* Pb5SnTe6 in C2/m: DFT (PBEsol) (remark: without LO-TO splitting) maximum zone-center phonon frequency (no LO-TO splitting) 107 cm⁻¹
* Ti3Nb3Ge2Si in #189: DFT (PBEsol) (remark: without LO-TO splitting) maximum zone-center phonon frequency (no LO-TO splitting) 487 cm⁻¹